Calculated properties

crystal; method; remark; result
Fe(110) in contact with tungsten carbide-structured TaN(10−10); r2SCAN+rVV10; -; "work of separation 3.26 J/m²; work of adhesion (at most twice the metal's surface energy) 3.26 J/m²; contact angle 81 degrees; spacing 1.73 Å"
P-4m2 InGaAs2(112) [zincblende (110)] on P-4m2 InGaP2(100) [zincblende (110)], fit 3; r2SCAN+rVV10; not checked against measurements; "valence offset (film less substrate) 0.43 eV; conduction offset (film less substrate) -0.71 eV"